Within RPBE//rev-vdW-DF2, CH3CH2OH* → CH3CHOH* + H* on Co(0001) (remark: not checked against measurements) is found to have a ΔEr (each adsorbed species calculated separately) of 0.51 eV.